{"formula": "Mo2PtB2", "sg": "Immm", "xc": "HSE06 hybrid DFT", "remark": "doubtful: it includes the strain energy of another functional's geometry", "formation enthalpy [eV atom⁻¹]": -0.41}